Compound  Case  Functional  Remark  In 1s binding energy shift in the initial-state approximation, relative to the In mean in the pristine film [eV]  Initial-state In 1s core-level shift (CLS) from the same atom's binding energy in the pristine structure [eV]
amorphous InGaZnO4 of low density (4.75 g/cm³)  In atom (bonded to 6 O; to 5 O without the defect; 3.37 Å from the defect) at interstitial H (charge -1; as a hydroxyl; nearest metals Ga at 2.4 Å, Ga at 2.5 Å, Zn at 2.5 Å, Zn at 3.2 Å and In at 3.4 Å)  r²SCAN  not checked against measurements; a learned potential made the glass; metals trap two of the electrons, and in HSE06 such forms are almost never as stable as charge +1; includes a lasting rearrangement of the glass; without the cell's charged background, about 0.2 eV higher per unit of positive charge; with the core hole its sign may differ  -0.31  -0.14